DFT results

r2SCAN gives SrCa₄Si₂ (space group Cm, No. 8) (remark: the magnetic order is undecided) a net magnetic moment μ of 0.02 Bohr magnetons per atom. r2SCAN predicts that Y₂CuHfO₆ (space group Ibca, No. 73) has a net magnetic moment μ of 0.00 Bohr magnetons per atom. r2SCAN gives Cu₄MgO₅ (space group C2/c, No. 15) a net magnetic moment μ of 0.00 Bohr magnetons per atom. r2SCAN+rVV10 gives Ge3SiTe5 (space group P-3) a net magnetic moment μ of 0.00 Bohr magnetons per atom. PBEsol predicts that Sr₇Ni₂Pd₁₅ (space group P3̄m1, No. 164) (remark: the magnetic order is undecided) has a net magnetic moment μ of 0.00 Bohr magnetons per atom. r2SCAN+U gives RbU2O6 (space group P4mm) a net magnetic moment μ of 0.00 Bohr magnetons per atom. r2SCAN predicts that GaSiO2(BO3) (space group P21) has a net magnetic moment μ of 0.00 Bohr magnetons per atom. r2SCAN gives LiCa₃IrO₆ (space group R3̄c, No. 167) a net magnetic moment μ of 0.00 Bohr magnetons per atom.